According to r2SCAN+rVV10, P4O7S (No. 2) has a B0 of 12 GPa.
At the r²SCAN level, Nb4Ga2CN (No. 164) shows a B0 of 198 GPa.
According to r2SCAN+U, Mg3FeCr8O16 (P1) has a B0 of 188 GPa.
According to r²SCAN, zinc hydroxyfluoride (No. 62) has a B0 of 80 GPa.
According to r²SCAN, CoIr (No. 62) has a B0 of 268 GPa.
According to r²SCAN, Y3GaS6 (No. 36) has a B0 of 69 GPa.
At the r²SCAN level, YCuO3 (No. 57) shows a B0 of 146 GPa.
According to r²SCAN, Ti4CoPd3 (No. 123) has a B0 of 160 GPa.
According to r²SCAN, La2Cu4AlGe3 (No. 115) has a B0 of 100 GPa.
According to r²SCAN, MgZrInAl (Pmmm) has a B0 of 87 GPa.
According to r²SCAN, Ti6Ni5Ga (No. 2) has a B0 of 156 GPa.
At the r²SCAN level, Y3SiO (No. 62) shows a B0 of 88 GPa.
According to r²SCAN, sodium plumbite (No. 60) has a B0 of 34 GPa.
At the r2SCAN+rVV10 level, C9H11ClCuN6 (No. 31) shows a B0 of 18 GPa.
According to r²SCAN, La2AgGa (No. 225) has a B0 of 54 GPa.
According to r2SCAN+rVV10, C15H10CsNO5 (No. 4) has a B0 of 18 GPa.